- otherwise clean Si(001)-2×1 with an in-plane strain of −1.5%, reaction SiH2* → SiH* + H* (decomposition of an adsorbed fragment; the group's H moves to a surface Si atom that is two bonds from its site) bridging the two atoms of one dimer (Si and Si), surface cell area 2.29 nm²: transition-state theory on rev-vdW-DF2//r2SCAN+rVV10 (remark: r2SCAN+rVV10 missed its lab check on barriers; the path was followed in a higher electronic state) log₁₀ of the first-order rate constant for barrier crossing at 400 °C, in s⁻¹ 6.0, log₁₀ of the first-order rate constant for barrier crossing at 600 °C, in s⁻¹ 7.6, log₁₀ of the first-order rate constant for barrier crossing at 800 °C, in s⁻¹ 8.6, log₁₀ of the first-order rate constant for barrier crossing at 1000 °C, in s⁻¹ 9.3
- a-In–Ga–Zn–O with cation ratio In:Ga:Zn = 3:1:2, In atom (neighbours O at 2.08, 2.11, 2.13, 2.20 and 2.34 Å; H at 2.01 Å; nearest metal Zn at 3.12 Å; 2.01 Å from the defect) at an O vacancy holding two H (charge +1; as two H on metals; the missing O was bonded to 2 In, 1 Ga and 1 Zn; nearest metals In at 2.1 Å, In at 2.1 Å, Ga at 2.3 Å, Zn at 2.8 Å and Ga at 3.3 Å): HSE06 on r2SCAN geometries (remark: a learned potential made the glass; this form is never the stable one in HSE06) l = 0 component of the spin population in the atom's PAW augmentation sphere -0.002 electrons, np↑ − np↓ within the atomic PAW sphere -0.002 electrons, nd↑ − nd↓ in the atom's PAW sphere -0.001 electrons
- gaseous Nb(NtBu)H3⁻, doublet, anion of: (tert-butylimido)trihydridoniobium: ωB97X-D3(BJ) minimum Hirshfeld spin population ρs among H atoms bonded only to the central Nb 0.01, maximum spin population from Hirshfeld analysis on one lone hydrogen atom attached to the central niobium atom 0.03
- La-doped HfO2/SiO2 on Si(001), O atom (bonded to 2 Si at 1.65 to 1.66 Å with an angle of 140°; 1.7 Å from the defect's centre; at the Si/SiO2 interface at the channel's lower face) at a Si dangling bond (backed by two Si and one O) (charge 0; spin moment 1 μB; 0.4 Å into the Si from the Si/SiO2 interface at the channel's lower face) in a stack: DFT-HSE06 (remark: one small model of the interface) ground-state intrinsic atomic orbital (IAO) charge on the oxygen atom -0.88 e
- wurtzite AlN containing 8.33 at.% boron relative to total cations, single-domain (0001) epitaxial film, 0% biaxial strain, alloy modeled by one Al44B4N48 SQS: r2SCAN+rVV10 (remark: not checked against measurements) piezoelectric tensor component e33 1.39 C/m2, piezoelectric tensor component e31 -0.54 C/m2, piezoelectric tensor component e15 -0.24 C/m2, e31,f piezoelectric coefficient of a substrate-clamped film -0.93 C/m2
- PdGa5 (space group I4/mcm, No. 140), crystal structure from r2SCAN: r2SCAN + Boltzmann transport with a constant mean free path (remark: this method missed its lab check; the bands' parts of the mean Hall coefficient nearly cancel, so unequal scattering could change even its sign; so anisotropic that a polycrystal's value can lie far from the mean) apparent Hall density at T = 295 K based on the magnitude of the average RH 2.58 ×10²² cm⁻³, μH/λ at 295 K (mean free path λ in nm) 1.29 cm²/Vs
- gas-phase dissociation MoCl4(NCMe)2⁻ → MoCl3(NCMe)2⁻ (as loosely held pieces) + Cl, NCMe: acetonitrile: ωB97M-V//ωB97X-D3(BJ) (remark: not checked against measurements) E_diss at 0 K 3.68 eV
- Ni(Me-amd) adsorbed on Si-terminated NiSi2(111), Me-amd: N,N'-dimethylacetamidinate: rev-vdW-DF2 net atoms-in-molecules (AIM) charge of the adsorbate -0.77 e, Δφ on adsorption at 1.15 nm² per adsorbate -1.19 eV, highest-frequency harmonic mode of the adsorbate 3084 cm^-1
- Zr3Te (space group I-4, No. 82), crystal structure from r2SCAN: r2SCAN + Boltzmann transport with a constant mean free path (remark: this method missed its lab check; the bands' parts of the mean Hall coefficient nearly cancel, so unequal scattering could change even its sign) ordinary low-field Hall coefficient RH for B ∥ a at 295 K (negative for electrons) -2.00 ×10⁻¹⁰ m³/C, ordinary Hall coefficient R0 in the low-field limit (T = 295 K, H ∥ c, negative for electrons) 5.38 ×10⁻¹⁰ m³/C, direction-averaged ordinary low-field Hall coefficient RH at 295 K (negative for electrons) 0.462 ×10⁻¹⁰ m³/C
- gaseous RuFCl2⁻, quintet, anion of: dichlorofluororuthenium: ωB97X-D3(BJ) internuclear separation R(Ru–F) 1.982 Å, central atom–ligand distance d(Ru–Cl) 2.357 Å, Cl–Ru–Cl valence angle 121 degrees, angle between the Ru–Cl and Ru–F bonds 120 degrees
- Ir(EtCp) adsorbed on Ir(211): rev-vdW-DF2 shortest bond between an Ir atom of the adsorbate and an Ir atom of the surface 2.54 Å, closest C(ads)–Ir(surf) contact 2.19 Å, largest C-C bond length inside the adsorbate 1.53 Å, d(Ir–C) in the adsorbate 2.09 Å
- the reaction CH3CH(CH3)NC(CH3)(O)NCH(CH3)CH3* + O* → CH3CH(CH3)NC(CH3)(O)NC(CH3)CH3* + OH* on Co(0001): r2SCAN+rVV10//rev-vdW-DF2 (remark: not checked against measurements) reaction energy E_rxn, non-interacting separate adsorbates 0.07 eV